ZnCdS2 (#115) / PBEsol / hole mass (harmonic mean over directions) 0.313 m_e
GaIn2BiO6 (#146) / LDA / hole mass (harmonic mean over directions) 1.942 m_e
MoWTe4 (#187) / LDA (remark: doubtful) / hole mass (harmonic mean over directions) 1.443 m_e
LaMg4NaAs4 (#10) / LDA / hole mass (harmonic mean over directions) 0.269 m_e
WNiO4 (#13), +1.5% axial strain in the [001] direction / PBEsol (remark: doubtful) / hole mass (harmonic mean over directions) 1.614 m_e
Si2CO6 (#5), -2.4% axial strain in the [010] direction / PBE+D3 / hole mass (harmonic mean over directions) 3.074 m_e
SnHfO4 (#164) / optB88-vdW (remark: doubtful) / hole mass (harmonic mean over directions) 3.199 m_e
K5ClBr4 (I4/mmm) / PBE / hole mass (harmonic mean over directions) 1.701 m_e
HfAl4GeSi2O14 (#8) / PBEsol (remark: doubtful) / hole mass (harmonic mean over directions) 2.994 m_e
Zn5Mg3O8 (#156), under biaxial strain of +1% in the (11-20) plane / PBEsol / hole mass (harmonic mean over directions) 0.748 m_e / energy relative to the unstrained cell 1.238 meV/atom / mean in-plane stress, positive in tension 1.832 GPa
Zn5S4Se (I-4m2), +1.2% biaxial strain in the (001) plane / mBJ / hole mass (harmonic mean over directions) 0.550 m_e
SnCO4 (#9) / RPBE (remark: doubtful: it relaxed to a cell whose proportions differ from the given one's by over 8%) / hole mass (harmonic mean over directions) 7.180 m_e